Calculated properties

Crystal; Functional; Remark; Segregation energy from its most stable site in bulk Ru (negative if bound) [eV]
diffusion of Cu along the (11-24)[1-100] symmetric tilt GB in hcp Ru; RPBE; the same calculation in r2SCAN missed its lab check; -0.60